First-principles data

clean Ru(0001) surface, reaction [C6H17N2Si]* + RuCpEt(CO)2 → [C6H17N2Si]Ru(C5H5)Et(CO)* + CO (RuCpEt(CO)2 = dicarbonyl(cyclopentadienyl)(ethyl)ruthenium) at a full inhibitor layer of bis(dimethylamino)dimethylsilane (bound by SiMe2(NMe2)2 → SiC6H17N2* + ½ H2; 1.9 per nm²), 1.57 nm² cell, gas at 10 Pa
functional: transition-state theory on optB88-vdW//r2SCAN+rVV10
remark: not checked against measurements; an unconfirmed saddle; with estimated vibrations
log10(k/s⁻¹) from the adsorbed state at 250 °C: -10.4

aminated monoclinic HfO2(001), with 3.8 bridging NH2 and 3.8 bridging OH per nm², reaction O-H* + SiMe3(NMe2) → O-SiMe3* + HNMe2 (SiMe3(NMe2) = (dimethylamino)trimethylsilane), 1.06 nm² cell, gas at 10 Pa
functional: transition-state theory on HSE06-D3(BJ)//r2SCAN+rVV10
remark: r2SCAN+rVV10 missed its lab check on sticking probabilities; a lower path may exist; the slab has a lower form; with estimated vibrations
log10(k/s⁻¹) from the adsorbed state at 250 °C: -10.4

bare W(110), reaction Hf(NEtMe)4 → Hf(NEtMe)3* + NEtMe* (Hf(NEtMe)4 = tetrakis(ethylmethylamido)hafnium) at a full inhibitor layer of 3-hexyne (bound by hexyne → C6H9* + ½ H2; 3.4 per nm²), 1.48 nm² cell, gas at 10 Pa
functional: transition-state theory on optB88-vdW//r2SCAN+rVV10
remark: not checked against measurements; from a constrained structure, not a true saddle; with estimated vibrations
log10(k/s⁻¹) from the adsorbed state at 250 °C: -45.7

amorphous Al2O3 with 7.2 OH per nm², carrying the product of MoCl5 → MoCl4* + Cl* (with one of the surface's O pulled off it and onto the Mo in the product's settled form, so that the unit has no bond to the surface), reaction MoOCl4* + H2 → MoHCl4(OH)*, 1.11 nm² cell, gas at 10 Pa
functional: transition-state theory on HSE06-D3(BJ)//r2SCAN+rVV10
remark: not checked against measurements; one patch of a glass that a learned potential made; the precursor's own reaction is doubtful; the slab has a lower form; with estimated vibrations
log10(k/s⁻¹) from the adsorbed state at 250 °C: -9.8